First-principles data

the reaction SiBr3Cl* → SiBr3* + Cl* on Si-terminated TaSi2(10-12)
functional: harmonic transition-state theory on RPBE//rev-vdW-DF2
remark: only an estimate, as no saddle converged; the reactant is unbound in this method, so this means little
log10 k$_f$(200 °C) in s⁻¹: 2.0
log10 k$_f$(300 °C) in s⁻¹: 3.8
log10 k$_f$(400 °C) in s⁻¹: 5.1

gas-phase reaction GeMe3(NHEt) → GeMe3(NH2) + C2H4
functional: transition-state theory on r²SCAN-D4//PBE0-D3(BJ)
remark: not checked against measurements
log10 of the first-order rate coefficient at the high-pressure limit, in s⁻¹, at 200 °C: -15.5
log10 of the first-order rate coefficient at the high-pressure limit, in s⁻¹, at 300 °C: -10.5
log10 of the first-order rate coefficient at the high-pressure limit, in s⁻¹, at 400 °C: -6.9

Cl on O's site in amorphous In-Zn oxide (In:Zn = 1:5), at an O site originally bonded to Zn at 2.00 Å, Zn at 2.11 Å, In at 2.15 Å, In at 2.21 Å, Fermi level at the conduction band minimum, against ½Cl2 and ½O2
functional: HISS
remark: a learned potential made the glass; not checked against measurements; one site in one model
energy of formation for charge state +1: 1.57 eV

Mo (110), bare, reaction MoCl5 → MoCl4* + Cl* at a full inhibitor layer of pinacolborane (bound by HBpin → BC6H12O2* + ½ H2; 2.6 per nm²), A = 1.54 nm², P = 10 Pa
functional: transition-state theory on optB88-vdW//r²SCAN+rVV10
remark: not checked against measurements; an unconfirmed saddle; each molecule is taken to wait as the bound ion; the adsorbed precursor is ionized, so this holds only at about one per cell; with estimated vibrations
Arrhenius activation energy referenced to the adsorbed state at 400 °C: 1.71 eV
log10 of the forward rate constant from the adsorbed state (s⁻¹) at 400 °C: -0.8
log10(forward TOF / s⁻¹) at 400 °C, without the back reaction: -0.8